With r2SCAN+rVV10, we obtain for a shorted capacitor of wurtzite Al0.67Sc0.33N (0001) between V-ended VN(111) electrodes (8 cation planes thick, ordered alloy with zigzag chains of the rarer cation, rock-salt VN strained to fit the film, abrupt single-domain model, at the interface that the polarization points away from) (remark: not checked against measurements; an electrode reconstructed) a N_contacts/A for N(film)–V(electrode) of 25.3 per nm², a closest N(film)···V(electrode) contact of 2.13 angstrom, a mean interfacial bond length between film N and electrode V of 2.23 angstrom, a N_contacts/A for Al(film)–V(electrode) of 14.5 per nm², a closest Al(film)···V(electrode) contact of 2.51 angstrom and a mean interfacial bond length between film Al and electrode V of 2.75 angstrom.